DFT results

formula & space group & case & theory & valence band maximum below the vacuum level [eV] \\
\hline
Ga$_2$SbBi(110) surface & I$\bar{4}$2d, tetragonal & 6.7 Å film & PBE & 4.18 \\